First-principles data

DFT-HSE06 gives the (0001) surface plane of NiCu2 [P-3m1] (6.1 Å slab) a calculated band gap of 0.00 eV.

DFT-HSE06 predicts that Pt5Zn2Al [Pbam] has a calculated band gap of 0.00 eV.

mBEEF gives the (100) surface plane of TiSiNbGe3 [C2] (8.6 Å slab) a calculated band gap of 0.00 eV.

r²SCAN0 predicts that Cd4BeSTe4 [Cm] has a calculated band gap of 2.21 eV.

TM gives the (001) surface plane of scheelite-type RbO4I (12.9 Å slab) a calculated band gap of 3.17 eV.

DFT-HSE06 gives PdAgZnIn [F-43m] a calculated band gap of 0.00 eV.

DFT-r2SCAN gives the (010) surface of TiSi [Cmmm] (12.4 Å film) a calculated band gap of 0.00 eV. As measured, bulk TiSi (Pnma) has a band gap of 0 eV (metallic, no gap).

DFT-r2SCAN predicts that the (010) surface plane of CdNiF4 [Cmmm] (10.4 Å slab) has a calculated band gap of 1.99 eV.

EV93 predicts that L12 Pd3Sn has a calculated band gap of 0.00 eV.

DFT-HSE06 predicts that the (110) surface of HgSb2 [I41/amd] (8.2 Å film) has a calculated band gap of 0.81 eV.

HSEsol predicts that the (010) surface plane of TiSn2 [Fddd] (9.7 Å slab) has a calculated band gap of 0.00 eV.

PBEsol+DMFT predicts that Ir5Rh4 [I4/mmm] has a calculated band gap of 0.00 eV.

DFT-HSE06 gives the (110) surface plane of Sr4Mg3Al [P4/mmm] (11.4 Å slab) a calculated band gap of 0.00 eV.

DFT-PBEsol predicts that a thin (11-20)-oriented layer of LaAuGe (thickness t ≈ 9 Å (ordered-cell indices), Ag substitution at the outermost Au sites) has a calculated band gap of 0.00 eV.

HISS+SOC predicts that a thin (100)-oriented layer of Ba3AuAg3 (thickness t ≈ 11 Å (ordered-cell indices), Cd substitution at the outermost Ag sites) has a calculated band gap of 0.00 eV.

DFT-HSE06 gives a nanosheet of MnPt2Se6 [C2/m] (2 ML) a calculated band gap of 0.50 eV.

DFT-HSE06 predicts that BaCoGa2 [P21/m] has a calculated band gap of 0.00 eV.

DFT-HSE06 predicts that the (11-20) surface plane of SrAgP [P6_3/mmc] (6.5 Å slab) has a calculated band gap of 0.67 eV.

HSE06+D3(BJ) predicts that a nanosheet of Pt3TaTeSe7 [Pm] (2 ML) has a calculated band gap of 0.00 eV.

DFT-PBEsol predicts that anti-CdI2-type Ti2O [P-3m1] has a calculated band gap of 0.00 eV.

DFT-HSE06 gives Zr3Co2Ag [P4/mmm] a calculated band gap of 0.00 eV.

DFT-HSE06 gives Ca7PbO4Po4 [I-42m] a calculated band gap of 2.46 eV.

DFT-HSE06 gives the (110) surface of TiCoAgAl [P4mm] (4.0 Å film) a calculated band gap of 0.00 eV.

DFT-HSE06 gives the (11-20) surface of HfZr2N [R-3m] (9.6 Å film) a calculated band gap of 0.00 eV.